| compound | space group | lab value | functional | remark | net magnetic moment μ [μB per atom] |
|---|---|---|---|---|---|
| tetragonal Ni3Fe7 | P4/mmm, No. 123 | Fe0.7Ni0.3 (alloy): saturation moment per atom = 2.272 μB (2 K, mean moment, mainly bcc with minor fcc before annealing) | r²SCAN | - | 2.14 |
| tetragonal PtFe4 | I4/mmm, No. 139 | - | r²SCAN | - | 2.43 |
| monoclinic V2CrTe4 | Cm, No. 8 | - | r2SCAN+rVV10 | - | 1.15 |
| Li3BN2 | P42/mnm | - | r²SCAN | - | 0.00 |
| anti-Ruddlesden–Popper Ba4As2O | I4/mmm | - | r2SCAN+rVV10 | - | 0.00 |
| Mg2Al2Te2S3 | P-3m1 | - | r2SCAN+rVV10 | - | 0.00 |
| rock-salt LiBr | Fm-3m, No. 225 | - | r²SCAN | - | 0.00 |
| cubic TcMoTa2 | Fm-3m, No. 225 | - | r²SCAN | - | 0.00 |
| orthorhombic Zn11Zr3 | Immm, No. 71 | - | r²SCAN | - | 0.00 |
| gamma-TiH | P4_2/mmc, No. 131 | - | r²SCAN | - | 0.00 |
| tetragonal SrGeN | P4/nmm, No. 129 | - | r²SCAN | - | 0.00 |
| orthorhombic LiSi2N3 | Cmc2_1, No. 36 | - | r2SCAN+rVV10 | - | 0.00 |
| orthorhombic CdSbP | I2_12_12_1, No. 24 | - | r²SCAN | - | 0.00 |
| ZnV2C MAX phase | - | - | r²SCAN | - | 0.00 |
| rhombohedral In2Zn3Te6 | R3, No. 146 | - | HSEsol | - | 0.00 |
| cubic Rh2NaO4 | Fd-3m, No. 227 | - | r²SCAN | the magnetic order is undecided | 0.00 |
| orthorhombic LaAsTe | Pnma, No. 62 | - | r2SCAN+D4 | - | 0.00 |
| orthorhombic Ga4Fe3Sc2 | Cmc2_1, No. 36 | - | r²SCAN | - | 0.00 |
| γ-TiAl | P4/mmm | - | r²SCAN | the magnetic order is undecided | 0.00 |
| α-Zn2V2O7 | C2/c | - | r²SCAN | - | 0.00 |
| TlBi2F7 | Cmmm | - | r2SCAN+rVV10 | - | 0.00 |
| rhombohedral MgGeF6 | R-3, No. 148 | - | r²SCAN | - | 0.00 |
| tetragonal InAgSiSe4 | I-4, No. 82 | - | HSE06 | - | 0.00 |
| rhombohedral CrCuS2 | R3m, No. 160 | - | PBE0 | - | 0.00 |